Computed values

As1 O6 Sb1 U1 (space group Cm, #8), 1 + 1 superlattice
functional: r²SCAN+D3(BJ)
Sb–neighbour distance averaged over the 4 closest atoms: 2.087 Å
As–neighbour distance averaged over the 4 closest atoms: 1.943 Å

As2 Mg2 P1 Sb1 Sn2 (space group P1, #1), 2 + 2 superlattice
functional: HSE
Sb–neighbour distance averaged over the 4 closest atoms: 2.775 Å

Ga2PSb (space group Cm)
functional: r²SCAN
Sb–neighbour distance averaged over the 4 closest atoms: 2.600 Å